Computed values

| crystal | space group | functional | D(E) averaged from about 0.2 eV below to about 0.2 eV above EF [states/eV per atom] |
|---|---|---|---|
| La-Au-Ag-Pb compound La2Au4AgPb | R-3m | PBE | 0.396 |